Computed values

Q: What does ωB97M-V/SMD//B3LYP-D4 with no outer waters give for aqueous-phase [Mn(C3H4N2)(OH)(H2O)4]+ (distorted octahedral, sextet, ligand bound by 1 ring N, protonated at ring N; ligand, in any protonation state: imidazole)?
A: The ligand ring N–Mn Wiberg bond order is 0.21, the WBI of the Mn–O(hydroxide) bond is 0.29, the lowest Mn–H2O bond order (Wiberg) is 0.07 and the largest Wiberg index between manganese and any aqua ligand is 0.14.